First-principles data

formula; space group; system; expt.; method; remark; result
PtCuAl; F-43m; -; -; RPBE; -; "density of states within about 0.2 eV of the Fermi level 0.430 states/eV per atom; mean Fermi velocity 8.721 10⁵ m/s"
SiSn; Fm-3m; +1.5% biaxial strain in the (001) plane; -; WC; -; "density of states within about 0.2 eV of the Fermi level 0.533 states/eV per atom; mean Fermi velocity 12.72 10⁵ m/s; energy relative to the unstrained cell 6.005 meV/atom; mean in-plane stress, positive in tension 2.915 GPa"
AlCaCuSb₂; P3m1; (0001) in-plane biaxial strain of -0.75%; -; vdW-DF-C09; -; "density of states within about 0.2 eV of the Fermi level 0.083 states/eV per atom; energy relative to the unstrained cell 1.187 meV/atom; mean in-plane stress, positive in tension -0.998 GPa"
CTe3Se; Cm; on the lattice of CTe3S; -; rev-vdW-DF2; -; density of states within about 0.2 eV of the Fermi level 0.287 states/eV per atom
ZrNb2N3; P-3m1; -; -; SCAN; -; density of states within about 0.2 eV of the Fermi level 0.426 states/eV per atom
gray antimony (Sb); -; (0001) in-plane biaxial strain of -1%; -; DFT-PBEsol; doubtful; density of states within about 0.2 eV of the Fermi level 0.097 states/eV per atom
NbMoO4; Cm; -; -; DFT-PBE; -; density of states within about 0.2 eV of the Fermi level 0.343 states/eV per atom
Al₂As₂PSb; I4̄m2; at 2 GPa; -; TPSS; -; density of states within about 0.2 eV of the Fermi level 0.337 states/eV per atom
CuZr; Cmcm; under biaxial strain of +3% in the (100) plane, other dimensions fixed; -; DFT-PBEsol; -; "density of states within about 0.2 eV of the Fermi level 1.006 states/eV per atom; mean Fermi velocity 2.334 10⁵ m/s; energy relative to the unstrained cell 25.49 meV/atom; mean in-plane stress, positive in tension 7.876 GPa"
LaP₂Ru₂; I4/mmm; -; -; WC; -; density of states within about 0.2 eV of the Fermi level 0.489 states/eV per atom
B₆TiW₂; R3̄m; -; -; DFT-PBEsol; -; "density of states within about 0.2 eV of the Fermi level 0.400 states/eV per atom; shear modulus (Hill average) 185.4 GPa; Young's modulus (Hill average) 462.0 GPa; elastic constant C11 620.3 GPa; elastic constant C12 139.8 GPa; elastic constant C13 204.6 GPa"
Al₂CoRu; Fm3̄m; -; -; AM05; doubtful; density of states within about 0.2 eV of the Fermi level 0.528 states/eV per atom
CrSSe; P3m1; (0001) in-plane biaxial strain of -4.5%; -; DFT (LDA); -; "density of states within about 0.2 eV of the Fermi level 0.781 states/eV per atom; mean Fermi velocity 2.460 10⁵ m/s; spin polarisation near the Fermi level 67.71 %; largest spin moment on one atom 2.122 μB"
Al₂CoNi₂Ti; Amm2; -; -; DFT-r2SCAN; -; density of states within about 0.2 eV of the Fermi level 0.677 states/eV per atom
Fe₆MnNi; P4/mmm; -; -; DFT-PBEsol; -; "density of states within about 0.2 eV of the Fermi level 1.333 states/eV per atom; spin polarisation near the Fermi level 2.61 %; largest spin moment on one atom 2.250 μB"
AlRu₂Ti; P4/mmm; ε_[001] = +3%, uniaxial; -; DFT (LDA); -; "density of states within about 0.2 eV of the Fermi level 0.592 states/eV per atom; mean Fermi velocity 4.043 10⁵ m/s; energy relative to the unstrained cell 11.19 meV/atom; uniaxial stress, positive in tension 8.955 GPa"
H₄Li₄Mo; I4/m; -; -; DFT-r2SCAN; -; density of states within about 0.2 eV of the Fermi level 0.216 states/eV per atom
FeTiO₃ (iron(II) titanate); R3̄; cell parameters taken from FeNiO₃; unstrained FeTiO3 (ilmenite, R-3): ordered moment = 4 μB (for Fe); DFT-PBE; -; "density of states within about 0.2 eV of the Fermi level 0.315 states/eV per atom; spin polarisation near the Fermi level -99.99 %; largest spin moment on one atom 3.438 μB"
Hf₂SSe₂Te; P3m1; -; -; rev-vdW-DF2; -; density of states within about 0.2 eV of the Fermi level 0.162 states/eV per atom
BiRuO3; R3c; +1% biaxial strain in the (0001) plane; -; DFT-PBEsol; -; "density of states within about 0.2 eV of the Fermi level 0.621 states/eV per atom; energy relative to the unstrained cell 2.567 meV/atom; mean in-plane stress, positive in tension 3.716 GPa"
AlNb₆Sb; Pm3̄; uniaxial [111] strain of +1.5%, laterally clamped; -; DFT-PBE; -; "density of states within about 0.2 eV of the Fermi level 1.385 states/eV per atom; energy relative to the unstrained cell 2.049 meV/atom; uniaxial stress, positive in tension 2.980 GPa"
ordered Cr₃Ga₀.₅Al₀.₅; Pm3̄; cell parameters taken from Mo₆GaAl; -; AM05; doubtful; density of states within about 0.2 eV of the Fermi level 0.862 states/eV per atom
Co2Ni2SiGe; P-6m2; -; -; DFT-r2SCAN; -; "density of states within about 0.2 eV of the Fermi level 0.463 states/eV per atom; spin polarisation near the Fermi level -24.73 %; largest spin moment on one atom 1.294 μB"
Ag₂Mo₅; Fmmm; (001) in-plane biaxial strain of -1.5%; -; DFT-PBEsol; -; "density of states within about 0.2 eV of the Fermi level 0.677 states/eV per atom; energy relative to the unstrained cell 10.56 meV/atom; mean in-plane stress, positive in tension -7.162 GPa"
V6PtPd; Pm-3; -; -; DFT-PBEsol; -; "density of states within about 0.2 eV of the Fermi level 1.400 states/eV per atom; shear modulus (Hill average) 96.88 GPa; Young's modulus (Hill average) 254.6 GPa; elastic constant C11 407.9 GPa; elastic constant C12 138.1 GPa; elastic constant C44 77.45 GPa"
B2 CdTm; -; -; -; DFT (LDA); -; "density of states within about 0.2 eV of the Fermi level 5.297 states/eV per atom; mean Fermi velocity 0.719 10⁵ m/s; spin polarisation near the Fermi level -88.13 %; largest spin moment on one atom 1.227 μB"
AgHfTi; I4mm; -; -; DFT-PBEsol; -; "density of states within about 0.2 eV of the Fermi level 0.504 states/eV per atom; mean Fermi velocity 4.028 10⁵ m/s"
CoNi3B2; Fmm2; -0.75% biaxial strain in the (001) plane; -; DFT-PBE; -; "density of states within about 0.2 eV of the Fermi level 0.738 states/eV per atom; spin polarisation near the Fermi level -15.88 %; largest spin moment on one atom 0.653 μB; energy relative to the unstrained cell 1.488 meV/atom; mean in-plane stress, positive in tension -3.436 GPa"
Ba2CuTeO6; I4/mmm; +1% biaxial strain in the (110) plane; -; DFT-PBEsol; doubtful; "density of states within about 0.2 eV of the Fermi level 0.173 states/eV per atom; spin polarisation near the Fermi level -47.28 %"
Li₃Pb; Fm3̄m; -; -; DFT-PBE; -; "density of states within about 0.2 eV of the Fermi level 0.327 states/eV per atom; mean Fermi velocity 8.214 10⁵ m/s"
INW; -; two-dimensional crystal; -; DFT-PBEsol; -; density of states within about 0.2 eV of the Fermi level 0.527 states/eV per atom
alpha-aluminum; -; -; -; rSCAN; -; "density of states within about 0.2 eV of the Fermi level 0.369 states/eV per atom; energy relative to the P63/mmc structure -17.62 meV/atom"